ωB97X-D3(BJ) run on gaseous CrO3⁺, doublet, cation of: chromium trioxide finished: shortest centre–ligand Cr–O bond distance = 1.523 Å, center-to-ligand d_max(Cr–O) = 1.694 Å, smallest O–Cr–O valence angle = 108 degrees, maximum O-Cr-O angle = 110 degrees